Simulation summary

formula, space group, system, experimental value, functional, computed E_gap [eV]
SnHgAg₂STe₃, #8, at 6 GPa, -, HSE06, 1.04
ordered Hf₀.₇₅Zr₀.₂₅S₁.₂₅Te₀.₇₅, #156, -, -, HSE06+D3(BJ), 0.00
Bi₂As₃P₃S₁₂, #6, -, -, rVV10, 0.63
hexagonal vanadium diboride, -, -, "band gap = 0 eV (a metal, no gap)", TPSS, 0.00
ordered Si₀.₅Ge₀.₅, #44, -, "Si0.5Ge0.5 (alloy, amorphous): optical gap = 1.45 eV (film, hydrogenated a-Si,Ge:H, about 50 at.% Ge, glow discharge, Tauc plot)", HSE06, 0.55
CdLi₂Cl₂Br₂, #65, -, -, HSE06, 4.38
Pd₄La₂Mg₃Li, #21, -, -, r²SCAN, 0.00
SnPt₃Sr₂, #166, on the lattice of Sr2Rh3Sn, -, r2SCAN+D3(BJ)-ATM+SOC, 0.00
PdSeO4, C2/c, -, -, HSE06, 3.36
IrLiSe₂, #164, on the lattice of LiIrS2, -, r2SCAN+D3(BJ)-ATM, 0.87
SrMgZnAl, F-43m, at 1.5 GPa, -, PBEsol+SOC, 0.00
CsMgAgTe2, I-4m2, -, -, LDA, 1.67
Be2Zn2TeSe3, Pm, +1% biaxial strain in the (100) plane, -, HSE06, 2.31
Y₂La₂O₄TeSe, #38, +1% biaxial strain in the (001) plane, -, LC-ωPBE, 7.31
Sn₂ZrS₂Se₄, #156, -, -, HSE06+D3(BJ), 1.13
PtAgSb, #216, -, -, HSE06, 0.00